DFT results

crystal, case, method, remark, result
non-crystalline GeS₂, "reaction Ge-S + HF → Ge-F + H-S of one molecule with one Ge-S bond, for one 2.35 Å Ge–S bond chosen for its low-energy transition state, attacked Ge coordinated by 2 S, leaving S by 2 Ge, Ge–S–Ge angle 83°", PBE0-D3(BJ) on r2SCAN+rVV10 geometries, "barely checked against measurements; a learned potential made the glass; probably about 0.2 eV too low, to judge by coupled cluster on molecules; the attacked bond doesn't fully break", transition-state energy relative to the gas-phase molecule and pristine glass 0.19 eV; activation energy relative to the molecule's lowest-energy state next to the bond 0.40 eV
clean TiN(100), "reaction [C2H3O2]* + Mo(C6H6)2 → [C2H3O2]Mo(C6H6)* + C6H6 at a full inhibitor layer of acetic acid (bound by AcOH → C2H3O2* + ½ H2; 5.6 per nm²), 1.78 nm² supercell", rev-vdW-DF2//r2SCAN+rVV10, "not checked against measurements; a structure isn't fully relaxed; from a constrained structure, not a true saddle", TS energy relative to separated reactants 3.41 eV
clean copper (111) surface, "reaction Ru(EtCp)2 → Ru(EtCp)* + EtCp* (Ru(EtCp)2 = bis(ethylcyclopentadienyl)ruthenium) at a full inhibitor layer of 1-octanethiol (bound by OctSH → C8H17S* + ½ H2; 6.1 per nm²), 1.48 nm² supercell", r2SCAN+rVV10, "not checked against measurements; from a constrained structure, not a true saddle; the inhibitors move aside, over an unknown barrier", "TS energy relative to separated reactants 12.23 eV; transition-state energy relative to the adsorbed state 12.68 eV; increase in TS energy caused by the inhibitor, relative to the uninhibited surface, each at its best site 12.37 eV"
hydrogenated amorphous SiC with 42 atomic percent hydrogen (simulated as Si₄₀C₄₄H₆₀), "reaction Si-CH3 + H2O → Si-OH + CH4 of one molecule with one Si-CH3 bond, at one 1.89 Å bond picked for a low product, with the attacked Si bonded to 3 C and 1 Si, and the leaving C to 3 H and 1 Si at angles of 107°, 107° and 119° to the bond", r2SCAN on r2SCAN+rVV10 geometries, "barely checked against measurements; the glass is a bond-switching model; probably about 0.2 eV too low, to judge by coupled cluster on molecules", transition-state energy relative to the gas-phase molecule and pristine glass 2.08 eV; activation energy relative to the molecule's lowest-energy state next to the bond 1.42 eV
clean ruthenium (0001) surface, "reaction Ru(EtCp)(dmpd) → C14H19Ru* + H* (by C-H scission; Ru(EtCp)(dmpd) = (2,4-dimethylpentadienyl)(ethylcyclopentadienyl)ruthenium) at a full inhibitor layer of aniline (bound by aniline → C6H6N* + ½ H2; 1.9 per nm²), less one molecule per cell,, 1.57 nm² supercell", optB88-vdW//r2SCAN+rVV10, not checked against measurements, "TS energy relative to separated reactants -0.93 eV; transition-state energy relative to the adsorbed state 0.20 eV; increase in TS energy caused by the inhibitor, relative to the uninhibited surface, each at its best site 0.12 eV; adsorbed-product state energy with respect to the isolated reactants -1.74 eV"
bare W(110), "reaction WCl5 → WCl4* + Cl* at a full inhibitor layer of butanethiol (bound by BuSH → C4H9* + S* + ½ H2; 2.7 per nm²), 1.48 nm² cell", r2SCAN+rVV10, "not checked against measurements; the inhibitors move aside, over an unknown barrier; the top may be a constrained point on the way into the layer", TS energy relative to separated reactants -1.33 eV
clean molybdenum (110) surface, "reaction Mo(PhEt)2 → C16H19Mo* + H* (by C-H scission; Mo(PhEt)2 = bis(ethylbenzene)molybdenum) at a full inhibitor layer of trimethoxy(propyl)silane (bound by Si(nPr)(OMe)3 → SiC5H13O2* + CH2O* + ½ H2; 2.0 per nm²), less one molecule per cell,, 1.54 nm² supercell", optB88-vdW//r2SCAN+rVV10, "not checked against measurements; from a constrained structure, not a true saddle", "TS energy relative to separated reactants -1.20 eV; increase in TS energy caused by the inhibitor, relative to the uninhibited surface, each at its best site 1.67 eV"
non-crystalline Al₂O₃, "reaction Al-O + H2 → Al-H + H-O of one molecule with one Al-O bond, for one 1.72 Å Al–O bond chosen for its low-energy transition state, attacked Al coordinated by 4 O, leaving O by 3 Al, Al–O–Al angles 127° and 148° to that bond", r2SCAN on r2SCAN+rVV10 geometries, "barely checked against measurements; a learned potential made the glass; other bonds change too; probably about 0.2 eV too low, to judge by coupled cluster on molecules; the search is unsure in glasses with a metal; the attacked bond doesn't fully break; includes a lasting rearrangement of the glass; a higher saddle may lie on the way", transition-state energy relative to the gas-phase molecule and pristine glass 1.12 eV
"amorphous Si₃N₄ film surface with NH₂ and NH site densities of 4.3 and 4.3 nm⁻², respectively", "reaction [C7H5O2]* + Ru(tmm)(CO)3 → [C7H5O2]Ru(tmm)(CO)2* + CO (Ru(tmm)(CO)3 = tricarbonyl(trimethylenemethane)ruthenium) at a full inhibitor layer of benzoic acid (bound by PhCOOH + NH2* → C7H5O2* + NH3; 4.3 per nm²), less one molecule per cell,, 1.16 nm² supercell", optB88-vdW//r2SCAN+rVV10, not checked against measurements; its edge-sharing tetrahedra may be unusually reactive; one patch of a glass that a learned potential made; the slab has a lower form, "TS energy relative to separated reactants 1.07 eV; transition-state energy relative to the adsorbed state 1.82 eV; adsorbed-product state energy with respect to the isolated reactants 0.98 eV; overall reaction energy, separated reactants to separated products 1.01 eV"
amorphous HfO₂ film surface with an areal OH density of 6.7/nm², "reaction [C6H5S]* + HfCp(NMe2)3 → NMe2* + [C6H5S]Hf(C5H5)(NMe2)2 (HfCp(NMe2)3 = (cyclopentadienyl)tris(dimethylamido)hafnium) at a full inhibitor layer of benzenethiol (bound by PhSH + OH* → C6H5S* + H2O; 4.2 per nm²), 1.19 nm² supercell", r2SCAN+rVV10, "not checked against measurements; a higher saddle may lie on the way; from a constrained structure, not a true saddle; one patch of a glass that a learned potential made", TS energy relative to separated reactants 2.58 eV; transition-state energy relative to the adsorbed state 3.41 eV
amorphous SiO2, "reaction Si-O + HF → Si-F + H-O of one molecule with one Si-O bond, at one 1.65 Å bond picked for a low product, with the attacked Si bonded to 4 O, and the leaving O to 2 Si at an angle of 157° to the bond", r2SCAN on r2SCAN+rVV10 geometries, "barely checked against measurements; a learned potential made the glass; probably about 0.2 eV too low, to judge by coupled cluster on molecules", transition-state energy relative to the gas-phase molecule and pristine glass 0.74 eV; activation energy relative to the molecule's lowest-energy state next to the bond 0.85 eV
amorphous TiO2 with 4.1 OH per nm², "reaction O-H* + TiCl4 → O-TiCl3* + HCl at a full inhibitor layer of bis(dimethylamino)dimethylsilane (bound by SiMe2(NMe2)2 + H* → SiC4H12N* + C2H7N; 2.0 per nm²), less one molecule per cell,, 1.46 nm² cell", optB88-vdW//r2SCAN+rVV10, not checked against measurements; one patch of a glass that a learned potential made, "TS energy relative to separated reactants -0.58 eV; transition-state energy relative to the adsorbed state 0.50 eV; increase in TS energy caused by the inhibitor, relative to the uninhibited surface, each at its best site 0.41 eV; adsorbed-product state energy with respect to the isolated reactants -1.10 eV; overall reaction energy, separated reactants to separated products -0.59 eV"
organosilicate glass (SiCOH) with two methyl groups to three Si (modelled as Si27C18O45H54), "reaction Si-CH3 + HF → Si-F + CH4 of one molecule with one Si-CH3 bond, mean over 3 typical bonds", PBE0-D3(BJ) on r2SCAN+rVV10 geometries, "barely checked against measurements; the glass is a bond-switching model; probably about 0.2 eV too low, to judge by coupled cluster on molecules", transition-state energy relative to the gas-phase molecule and pristine glass 1.59 eV; activation energy relative to the molecule's lowest-energy state next to the bond 1.97 eV
bare C54-TiSi₂(001) slab, "reaction HfCp2Me2 → Hf(C5H5)Me2* + C5H5* (HfCp2Me2 = bis(cyclopentadienyl)dimethylhafnium), 1.57 nm² supercell", RPBE//r2SCAN+rVV10, r2SCAN+rVV10 missed its lab check on barriers; other bonds change too; the saddle may be that of another motion; the slab has a lower form, TS energy relative to separated reactants 1.06 eV
hydroxylated monoclinic ZrO₂ (1̄11) surface with a bridging OH density of 4.5 nm⁻², "reaction Ru(tmm)(CO)3 → Ru(tmm)(CO)2* + CO (Ru(tmm)(CO)3 = tricarbonyl(trimethylenemethane)ruthenium) at a full inhibitor layer of butylphosphonic acid (bound by BuPO3H2 + OH* → PC4H10O3* + H2O; 4.5 per nm²), 1.33 nm² supercell", ωB97M-V//r2SCAN+rVV10, "not checked against measurements; a surface atom is drawn up, over an unknown barrier; from a constrained structure, not a true saddle; the reference layer relaxed to a lower form", "TS energy relative to separated reactants 7.72 eV; transition-state energy relative to the adsorbed state 8.41 eV; increase in TS energy caused by the inhibitor, relative to the uninhibited surface, each at its best site 7.03 eV"
amorphous SiOCN with 11% H (modelled as Si40O40N18C10H14), "reaction Si-N + NH3 → Si-NH2 + H-N of one molecule with one Si-N bond, at one 1.8 Å bond picked for a low transition state, with the attacked Si bonded to 1 O, 2 N and 1 C, and the leaving N to 3 Si at angles of 111° and 131° to the bond", rev-vdW-DF2 on r2SCAN+rVV10 geometries, "barely checked against measurements; the glass is a bond-switching model; probably about 0.2 eV too low, to judge by coupled cluster on molecules", transition-state energy relative to the gas-phase molecule and pristine glass 0.48 eV